First-principles data

With r²SCAN-D4//ωB97X-D3(BJ), we obtain for the gas-phase dissociative electron attachment e⁻ + PH2Et → PHEt + H⁻ (remark: not checked against measurements) a thermochemical threshold energy at 0 K of 2.63 eV.